First-principles data

| Crystal | Space group | System | Method | Result | experimental value |
|---|---|---|---|---|---|
| Ga₂Al₂GeO₈ | Cm, monoclinic | neutral V_Ga center (4-fold site), supercell of 26 atoms | PBE+D3 | theoretical largest spacing between adjacent energy levels near the Fermi level 2.750 eV; theoretical highest occupied to lowest unoccupied eigenvalue gap 0.000 eV | - |
| rubidium graphite | P6/mmm, hexagonal | - | PET-OMat-S (machine-learned potential) | heat of formation -0.15 eV atom⁻¹ | RbC8 (Fddd): formation enthalpy -11.6 kcal/mol (298 K) |